DFT results

Formula & Space group & Functional & Donor d-state share of the VB top or acceptor d-state share of the CB bottom (whichever is smaller) [%] \\
\hline
Mn$_{2}$Mo$_{3}$O$_{9}$F$_{4}$ & P1 & r²SCAN+U & 0.0 \\
α-FeMoO4 & C2/m & r²SCAN+U & 53 \\
MnZrV$_{2}$O$_{8}$ & I$\bar{4}$m2 & r²SCAN+U & 56 \\
La$_{3}$Mn$_{2}$NbO$_{9}$ & P321 & r²SCAN+U & 50 \\
KCoVSiO6 & C2 & r²SCAN+U & 58 \\
CoWO4·H2O & C2/c & r²SCAN+U & 10 \\
Fe$_{2}$ScNbO$_{6}$ & P1 & r²SCAN+U & 60 \\
Ca2MnWO6 & P21/c & r²SCAN+U & 52 \\
NaFeNbO4 & Cm & r²SCAN+U & 69 \\
Rb2MnV2O7 & C2/m & r²SCAN+U & 54 \\
MnMoO$_{4}$·H$_{2}$O & C2/c & r²SCAN+U+rVV10 & 54 \\
MnTa2O6 & P42/mnm & r²SCAN+U & 53 \\
K2MnV2O7 & R-3m & r²SCAN+U & 57 \\
Na$_{2}$BaCoV$_{2}$O$_{8}$ & P$\bar{3}$ & r²SCAN+U & 46 \\
Mn$_{2}$ScNbO$_{6}$ & R3 & r²SCAN+U & 50 \\
monoclinic manganese tungstate & P2/c, #13 & r²SCAN+U & 52 \\